DFT results

compound, symmetry, system, functional, remark, result
hexagonal BN, -, "Cl dopant on a N site, each chemical potential set to the energy per atom of the pure element", hybrid DFT (HSE06), not checked against measurements, formation energy with Fermi level in mid gap 7.61 eV; most stable charge with Fermi level in mid gap 0.00 e; formation energy with Fermi level at valence band top (charge +2) 3.30 eV; formation energy with Fermi level at valence band top (charge +1) 5.42 eV; formation energy with Fermi level at valence band top (charge 0) 7.61 eV; formation energy with Fermi level at valence band top (charge -2) 17.58 eV
an O vacancy near the interface of amorphous Al2O3 on β-Ga2O3(-201), -, "0.8 Å into the β-Ga2O3 from interface 2, at a site bonded to 3 Ga, Fermi level at the VBM of β-Ga2O3, against O2 molecules", hybrid DFT (HSE06), one site in one model; not checked against measurements, formation energy (charge +1) 1.77 eV; formation energy (charge 0) 4.48 eV
a-SiO₂ slab with 4.1 surface OH per nm², -, "reaction [CH2O3S]H* + RuO4 → [CH2O3S]ORuO2(OH)* at a full inhibitor layer of methanesulfonic acid (bound by MeSO3H + OH* → CH3SO3* + H2O; 3.4 per nm²), less one molecule per cell,, in-plane cell area 1.45 nm², pressure of the gas 10 Pa", transition-state theory on ωB97M-V//r2SCAN+rVV10, not checked against measurements; an unconfirmed saddle; one patch of a glass that a learned potential made; the slab has a lower form; with estimated vibrations, Arrhenius activation energy of the reaction from the adsorbed state (250 °C) 1.41 eV; log10 of the rate constant of the reaction from the adsorbed state in s⁻¹ (250 °C) -2.0; log10 of the reverse rate constant in s⁻¹ (250 °C) -15.5; log10 of the reaction probability per collision (250 °C) -12.9
elementary step SiF₂N(CH₃)₂* + * → N(CH₃)₂* + SiF₂* on Si-terminated TaSi₂(101̄2), -, -, harmonic transition-state theory on r2SCAN+rVV10//rev-vdW-DF2, the same calculation in rev-vdW-DF2 missed its lab check on barriers, "log10 of the forward rate constant in s⁻¹ (200 °C) 4.5; log10 of the forward rate constant in s⁻¹ (300 °C) 6.1; log10 of the forward rate constant in s⁻¹ (400 °C) 7.2; log10 of the backward rate constant in s⁻¹ (300 °C, per site at unit coverages) 10.5"
a-Ta₂O₅ slab with 4.7 surface OH per nm², -, "ethanol adsorbed, in-plane cell area 1.27 nm², pressure of the gas 10 Pa", transition-state theory on optB88-vdW//r2SCAN+rVV10, not checked against measurements; one patch of a glass that a learned potential made; the slab has a lower form, "log10 of the equilibrium fractional coverage by the intact molecule, ignoring reactions (250 °C) -1.9"
amorphous In-Ga-Zn oxide (In:Ga:Zn = 3:1:1), -, "O atom (bonded to 1 In, 1 Ga and 1 Zn at 1.81 to 2.05 Å), defect-free, quenched sample 2", DFT (r2SCAN), such values missed their lab check; a learned potential made the glass, quadrupole coupling C_Q of ¹⁷O 4.04 MHz; field-gradient asymmetry η 0.57
gas-phase reaction Cu(acnac)2 → Cu(acnac) + acnac, -, acnac: 4-methylamino-3-penten-2-onato, a collision-limit estimate on ωB97M(2)//PBE0-D3(BJ), not checked against measurements, log10 of an upper bound on the high-pressure rate constant in s⁻¹ (200 °C) -7.3; log10 of an upper bound on the high-pressure rate constant in s⁻¹ (300 °C) -2.4; log10 of an upper bound on the high-pressure rate constant in s⁻¹ (400 °C) 1.0
IrAl, Pm3̄m, "isolated 0.42 nm thick (110) slab, 2-monolayer film, J ∥ [001], 300 K", RPBE on rescaled r2SCAN geometries, not checked against measurements, ballistic conductance per width 5.55 G₀/nm; ballistic conductance per cross-sectional area 1.00 ×10¹⁵ S/m²; ratio to the bulk's ballistic conductance per area 2.91; ratio to the bulk's conductivity (at the same constant relaxation time) 1.99
isolated neutral C–As diatomic system, -, minimum-energy electronic state among those found, scalar-relativistic r2SCAN, -, highest occupied orbital energy (0.125 Å apart) -2.59 eV; highest occupied orbital energy (0.15 Å apart) -2.54 eV; highest occupied orbital energy (0.2 Å apart) -2.52 eV; highest occupied orbital energy (0.25 Å apart) -2.54 eV; highest occupied orbital energy (0.3 Å apart) -2.54 eV; highest occupied orbital energy (0.35 Å apart) -2.01 eV
Bi-doped tetragonal (P42/nmc) ZrO₂ with Bi on 6.25% of cation sites and compensating vacancies on 1.56% of O sites, -, "relaxed lattice parameters and positions (zero stress), one Zr₃₀Bi₂O₆₃ SQS, no configurational averaging", DFT (PBEsol), not checked against measurements, computed band gap (counting any defect levels) 3.2 eV
Al, Fm3̄m, "tensile axis ∥ [110], all other σij = 0", DFT (r2SCAN), -, strain energy (at 1% tensile strain) 0.6 meV/atom; strain energy (at 2.5% tensile strain) 3.2 meV/atom; strain energy (at 5% tensile strain) 11.8 meV/atom; strain energy (at 7.5% tensile strain) 23.9 meV/atom; strain energy (at 10% tensile strain) 37.9 meV/atom; strain energy (at 12.5% tensile strain) 52.3 meV/atom
individual Pt adatom on the (100) face of platinum, -, -, transition-state theory on RPBE with r2SCAN+rVV10's prefactor, "the same calculation in r2SCAN+rVV10 missed its lab check on barriers; the prefactor is assumed, and may be tenfold off", rate per path of exchange with a surface atom (25 °C) 1.3e+06 s⁻¹; rate per path of exchange with a surface atom (100 °C) 2.4e+07 s⁻¹; rate per path of exchange with a surface atom (250 °C) 6.2e+08 s⁻¹; rate per path of exchange with a surface atom (400 °C) 3.8e+09 s⁻¹
Mn in place of Ti paired with a vacancy of O at the 180° domain wall on (100) in tetragonal PbTiO3, -, "with a and b clamped to SrTiO3, charge 0, defect at (0.5, 0.5, 0.5) and (0.5, 0.5, 0) of the non-polar parent's cell, one defect per 65 Å² of wall, wall moving held flat", r2SCAN+rVV10, not checked against measurements; the defect partly reverses its neighbours; the wall slides freely from some places, highest overall climb for the wall to pass the defect (easier direction) 0.404 eV; highest overall climb for the wall to pass the defect (harder direction) 0.647 eV
L12 Al3Sc, Pm-3m, Ru on Al's site, RPBE, not checked against measurements, lowest principal value of the elastic dipole (positive if it expands the crystal) -2.0 eV; middle principal value of the elastic dipole (positive if it expands the crystal) -1.2 eV; highest principal value of the elastic dipole (positive if it expands the crystal) -1.2 eV
zinc-blende AlAs, -, Pb dopant on an Al site, hybrid DFT (HSE06), a lower state may be missing; this method missed its lab check on levels, emission width at 300 K (hole capture at charge 0) 0.29 eV
bare TiN(100) surface versus an amorphous Al₂O₃ surface with 7.2 OH per nm², -, "initial uptake of bis(ethylbenzene)molybdenum after the inhibitor butanal (100 Pa; a layer with a one-molecule gap in each cell wherever it stays), precursor partial pressure 10 Pa", transition-state theory on optB88-vdW//r2SCAN+rVV10 (no better than guessing on published processes), "r2SCAN+rVV10 missed its lab check on sticking probabilities; first steps on ideal surfaces, not a film's selectivity; one patch of a glass that a learned potential made; the limits are for a further step that takes 1 s or no time; the slab has a lower form; this approach missed its lab check on selectivity; uptake on Al2O3 is rough; uptake on TiN(100) is rough", lower limit of log10 of the uptake rate on TiN(100) over that on Al2O3 (150 °C) -16.1; lower limit of log10 of the uptake rate on TiN(100) over that on Al2O3 (250 °C) -6.9; lower limit of log10 of the uptake rate on TiN(100) over that on Al2O3 (350 °C) -5.2; upper limit of log10 of the uptake rate on TiN(100) over that on Al2O3 (150 °C) -9.1; upper limit of log10 of the uptake rate on TiN(100) over that on Al2O3 (250 °C) -4.1; upper limit of log10 of the uptake rate on TiN(100) over that on Al2O3 (350 °C) -0.7
InGaZnO₄, P2/m, "Se dopant on an O site, ordered cations, ground-state configuration in each charge state", DFT (r2SCAN), its two charges lie on unlike sites or axes; not checked against measurements, transition level above valence band (+2/0) 0.30 eV; pressure coefficient of the transition level's height above the valence band (+2/0) -11 meV/GPa; pressure coefficient of the transition level's depth below the conduction band (+2/0) 31 meV/GPa
cyclo[C(CHC)CCHCHCH](ads) + O(ads) → cyclo[C(CHC)CCCHCH](ads) + OH(ads) on Ru(0001), -, -, optB88-vdW//rev-vdW-DF2, not checked against measurements, reaction energy (each species adsorbed separately) 0.79 eV
Al₃Ti, I4/mmm, "isolated 0.44 nm thick (101) slab, D022 structure, 5 atomic layers, both faces Al-terminated and cut 0.87 Å above the next Al layer, 300 K, current along [010], by projection on atomic spheres", DFT (r2SCAN), "magnetic here, unlike the bulk, perhaps spuriously; functionals differ widely on its moments", "share of the ballistic conductance (layer 1 from the top, Al) 10.2 %; share of the ballistic conductance (layer 2 from the top, Al) 5.7 %; share of the ballistic conductance (layer 3 from the top, Ti) 68.3 %"
otherwise H-terminated Si(110), -, "gain peak (mostly the Si-H stretch of SiH2 bonded to C and Si) in the infrared difference spectrum (after less before, reacting groups only, field normal to the surface, 20 cm-1 line width) of the step SiH3CH3(g) → SiH2CH3* + H* (at two bonded surface atoms (bare Si and bare Si)), simulation cell of 1.3 nm²", r2SCAN+rVV10, the product may have lower forms, harmonic wavenumber 2188 cm-1
gas-phase reaction Ta(OEt)5 + H2S → Ta(OEt)4(SH) + EtOH, -, -, transition-state theory on ωB97M(2)//PBE0-D3(BJ), not checked against measurements; the saddle lies below the separated products; the barrier from the reactants' complex may be much higher, log10 of the rate per molecule in s⁻¹ under 100 Pa of the co-reactant (200 °C) 0.0; log10 of the rate per molecule in s⁻¹ under 100 Pa of the co-reactant (300 °C) 0.3; log10 of the rate per molecule in s⁻¹ under 100 Pa of the co-reactant (400 °C) 0.5
"SiH4 adsorbed on AlN(0001), with NH2 on three in four of the top Al atoms and NH3 on the rest", -, "coverage 1.00 per nm², intact", r2SCAN+rVV10, the slab has an unscreened polarization field, deformation energy of the surface 0.00 eV; deformation energy of the adsorbate 0.00 eV; interaction energy of the deformed adsorbate and surface -0.23 eV; nonlocal dispersion term of the adsorption energy -0.13 eV; zero-point energy change on adsorption 0.04 eV; highest harmonic wavenumber of the adsorbate 2240 cm-1
uncovered (111) face of iridium, -, "F atom (bonded to N; one of 3 alike) of intact adsorbed NF3, adsorbed at a surface density of 0.98 × 10¹⁴ per cm²", PBEsol ΔSCF on r2SCAN+rVV10 geometries, "not checked against measurements; at best metastable, as a reacted form is lower", "core-level F 1s binding-energy shift (relative to F bonded to N in gaseous NF3, after adding the adsorbate-free surface's work function) -3.46 eV"
Heusler LiIrGa₂, -, "single-crystalline, specularity parameter p = 0, average over crystal orientations", RPBE + a Boltzmann size-effect model, not checked against measurements; its bulk resistivity comes from a calculation that missed its lab check, thin-film resistivity at 295 K (5 nm thick) 28.1 μΩ cm; thin-film resistivity at 295 K (10 nm thick) 23.9 μΩ cm; thin-film resistivity at 295 K (20 nm thick) 21.9 μΩ cm; thin-film resistivity at 295 K (50 nm thick) 20.7 μΩ cm